According to r²SCAN, Zn3CuFe (space group P21/m, no. 11) has a mean Fe Bader volume of 12.5 Å³, a mean Cu Bader volume of 13.1 Å³ and a mean Zn Bader volume of 12.9 Å³.

According to r²SCAN+rVV10, C16H18Cl2N4 (space group P-1, no. 2) has a mean C Bader volume of 9.0 Å³, a mean H Bader volume of 6.6 Å³, a mean N Bader volume of 13.5 Å³ and a mean Cl Bader volume of 28.9 Å³.

At the r²SCAN level, SnCoFeHf (space group F-43m, no. 216) shows a mean Hf Bader volume of 13.5 Å³, a mean Fe Bader volume of 14.3 Å³, a mean Co Bader volume of 14.4 Å³ and a mean Sn Bader volume of 18.6 Å³.

According to r²SCAN, PtPd8Te2 (space group C2/m, no. 12) has a mean Pd Bader volume of 15.8 Å³, a mean Pt Bader volume of 17.8 Å³ and a mean Te Bader volume of 19.9 Å³.

According to r²SCAN, AlGa2MnS6 (space group C2/c, no. 15) has a mean Mn Bader volume of 10.3 Å³, a mean Ga Bader volume of 12.4 Å³, a mean Al Bader volume of 4.6 Å³ and a mean S Bader volume of 25.3 Å³.

According to r²SCAN, In2Zr9Mg (space group P4/mmm, no. 123) has a mean Mg Bader volume of 6.7 Å³, a mean Zr Bader volume of 22.7 Å³ and a mean In Bader volume of 28.6 Å³.

At the r²SCAN level, UGaNaO5 (space group C2/c, no. 15) shows a mean Na Bader volume of 9.5 Å³, a mean Ga Bader volume of 9.1 Å³, a mean U Bader volume of 14.1 Å³ and a mean O Bader volume of 16.8 Å³.

At the r²SCAN level, Sn2Ba6P (space group P21/c, no. 14) shows a mean Ba Bader volume of 37.9 Å³, a mean Sn Bader volume of 73.1 Å³ and a mean P Bader volume of 40.0 Å³.

According to r²SCAN, Zr2TiPd4P4 (space group Pm) has a mean Zr Bader volume of 13.1 Å³, a mean Ti Bader volume of 10.2 Å³, a mean Pd Bader volume of 17.2 Å³ and a mean P Bader volume of 18.5 Å³.

At the r²SCAN level, Zn5Nd (space group P6/mmm, no. 191) shows a mean Nd Bader volume of 20.9 Å³ and a mean Zn Bader volume of 16.5 Å³.

According to r²SCAN, GaNi6Ge (space group Fm-3m, no. 225) has a mean Ni Bader volume of 10.9 Å³, a mean Ga Bader volume of 10.9 Å³ and a mean Ge Bader volume of 12.3 Å³.

At the r²SCAN level, Al2NiMg (space group Pnma, no. 62) shows a mean Mg Bader volume of 6.1 Å³, a mean Ni Bader volume of 30.5 Å³ and a mean Al Bader volume of 12.6 Å³.

According to r²SCAN+rVV10, Hg3SeS2 (space group Cmc21, no. 36) has a mean Hg Bader volume of 25.8 Å³, a mean Se Bader volume of 30.3 Å³ and a mean S Bader volume of 26.2 Å³.

At the r²SCAN level, Y2AgF7 (space group R-3m) shows a mean Ag Bader volume of 19.6 Å³, a mean Y Bader volume of 11.9 Å³ and a mean F Bader volume of 14.6 Å³.

At the r²SCAN+rVV10 level, La4Sb2O (space group P21/m, no. 11) shows a mean La Bader volume of 27.2 Å³, a mean Sb Bader volume of 44.3 Å³ and a mean O Bader volume of 13.9 Å³.

According to r²SCAN, KBOF2 (space group P21/c) has a mean K Bader volume of 19.1 Å³, a mean B Bader volume of 1.1 Å³, a mean O Bader volume of 14.6 Å³ and a mean F Bader volume of 15.4 Å³.